We ran DD-PBE0 on HSE06 geometries on Hf-site Si in polar orthorhombic HfO2 (Pca21, orthorhombic) (charge +1, spin 1/2, about C1 symmetry, nucleus: Hf with 7 O at 2.04 to 2.32 Å, 3.54 Å from the atom with the most spin) (remark: the electron may be partly the host's own) and found that its net spin on the atom (in its Voronoi cell) is -0.001 electrons. We ran HSE06 on a H interstitial defect in Si (charge 0, spin 1/2, about D3d symmetry, nucleus: Si with 4 Si at 2.36 Å, 6.64 Å from the atom with the most spin, mean of 2 alike) (remark: this charge is never the stable one; probably depends on the cell's size) and found that its net spin on the atom (in its Voronoi cell) is 0.001 electrons and its net s spin on the atom (in its PAW sphere) is 0.001 electrons.